DFT results

vdW-DF3-opt1 predicts that hexagonal H$_{3}$O$_{3}$Y(0001) (3.5 Å slab) has a valence band maximum below the vacuum level of 6.08 eV.

DFT-HSE06 predicts that a two-dimensional (2D) nanosheet of AsClSe (remark: doubtful) has a valence band maximum below the vacuum level of 6.13 eV.

HISS gives the (0001) surface of CmCl3 (P63/m) (8.2 Å film) a valence band maximum below the vacuum level of 8.36 eV.

DFT-HSE06 gives BiCsNa$_{2}$(110) (Fm$\bar{3}$m) (5.7 Å slab) a valence band maximum below the vacuum level of 2.18 eV.

DFT (LDA) gives a two-dimensional (2D) nanosheet of MoSeTe (P6$_{3}$mc) (4 monolayers) (remark: doubtful) a valence band maximum below the vacuum level of 3.83 eV.

HSEsol+SOC gives the (010) surface of Cs2OsO2F4 (C2/m) (6.3 Å film) a valence band maximum below the vacuum level of 5.98 eV.

DFT-PBEsol predicts that La$_{2}$OSe$_{2}$(110) (Cmc2$_{1}$) (12.0 Å slab) has a valence band maximum below the vacuum level of 4.95 eV.

DFT-HSE06 gives the (110) surface of Sc3In2Te6 (C2/m) (11.9 Å film) a valence band maximum below the vacuum level of 4.85 eV.

DFT (LDA) predicts that AgBi$_{2}$ClSe$_{3}$(010) (P2$_{1}$/m) (6.1 Å slab) has a valence band maximum below the vacuum level of 5.63 eV.

DFT-r2SCAN gives a (11$\bar{2}$0)-oriented film of BaGeZn (thickness ≈ 9 Å) a valence band maximum below the vacuum level of 3.02 eV.

HSEsol gives Cd$_{2}$SeTe$_{2}$Zn(100) (I$\bar{4}$m2) (6.6 Å slab) a valence band maximum below the vacuum level of 5.78 eV.

DFT-HSE06 predicts that a (11-20) film of RbMgCrBr6 (about 10 Å thick, with I for the outermost Br) has a valence band maximum below the vacuum level of 6.90 eV.

DFT-HSE06 gives a two-dimensional (2D) nanosheet of F$_{2}$O$_{6}$P$_{2}$Zr a valence band maximum below the vacuum level of 9.17 eV.

DFT-r2SCAN predicts that a (010)-oriented film of yttrium orthoaluminate (thickness: approx. 11 Å, indexing: ordered cell, substitution: S for outermost O) has a valence band maximum below the vacuum level of 6.54 eV.

MGGAC predicts that a two-dimensional (2D) nanosheet of I$_{7}$Ta$_{3}$Te (P6$_{3}$mc) (2 monolayers) (remark: doubtful) has a valence band maximum below the vacuum level of 5.66 eV.

DFT (LDA) predicts that ordered Si$_{0.5}$Ge$_{0.5}$(010) (Cm) (3.9 Å thick hydrogen-passivated film) has a valence band maximum below the vacuum level of 5.00 eV.

DFT-r2SCAN predicts that the (11-20) surface of RbK2Bi (P-6m2) (9.3 Å film) has a valence band maximum below the vacuum level of 2.66 eV.

HSE06+D3(BJ) predicts that a sheet of RhPoAt (C2/m) (3 layers) has a valence band maximum below the vacuum level of 4.63 eV.

r²SCAN-L predicts that aluminum vanadate(110) (Cmcm) (9.1 Å slab) has a valence band maximum below the vacuum level of 7.67 eV.

DFT-r2SCAN predicts that scandium niobate(010) (C2/c) (10.5 Å slab) (remark: doubtful: the cells may differ in a second way, such as a distortion that only some of them made, so their differences needn't come from the stated change) has a valence band maximum below the vacuum level of 6.94 eV.

DFT-r2SCAN predicts that a $\mathrm{Se_{Te}}$ (q = 0) center (site 1 of 4) in a sheet of BiSbSeTe$_{2}$ (20-atom supercell) (remark: doubtful) has a valence band maximum below the vacuum level of 5.69 eV.

TASK predicts that a two-dimensional (2D) nanosheet of PSe$_{4}$Y has a valence band maximum below the vacuum level of 6.43 eV.

TASK predicts that ytterbium(II) bromide(010) (Pnnm) (13.5 Å slab) (remark: 4f levels left out) has a valence band maximum below the vacuum level of 7.95 eV.

DFT-HSE06 gives BInP$_{2}$(11$\bar{2}$0) (R3m) (7.3 Å slab) (remark: doubtful: this k-mesh is coarse for a metal) a valence band maximum below the vacuum level of 5.49 eV.

DFT-r2SCAN predicts that lithium peroxide(001) (Pnma) (6.2 Å slab) has a valence band maximum below the vacuum level of 4.08 eV.

DFT (LDA) gives the (100) surface of GaAl4PSb4 (Imm2) (8.5 Å film) a valence band maximum below the vacuum level of 5.18 eV.

r²SCAN+D3(BJ)+SOC predicts that ordered Mg$_{0.5}$Zn$_{0.5}$Te(100) (Pna2$_{1}$) (11.4 Å slab) has a valence band maximum below the vacuum level of 5.60 eV.

DFT-r2SCAN gives BrO$_{4}$Rb(100) (Pnma) (14.1 Å slab) a valence band maximum below the vacuum level of 7.19 eV.

DFT-HSE06 predicts that AsFrH(010) (C2/m) (11.5 Å slab) has a valence band maximum below the vacuum level of 2.29 eV.

DFT-HSE06 predicts that CdSe$_{2}$Te$_{3}$Zn$_{4}$(010) (Cm) (6.3 Å slab) has a valence band maximum below the vacuum level of 5.94 eV.

PBEsol+D3(BJ) gives distrontium silicide(110) (Pnma) (8.6 Å slab) a valence band maximum below the vacuum level of 1.41 eV.

MS1 predicts that a two-dimensional (2D) nanosheet of Mo$_{4}$S$_{4}$Se$_{6}$W (remark: doubtful) has a valence band maximum below the vacuum level of 5.70 eV.